Computed values

HSE gives MnCo2Al3 in Cmmm, No. 65 (remark: not the ground state) an average volume per atom of 12.6 Å³/atom.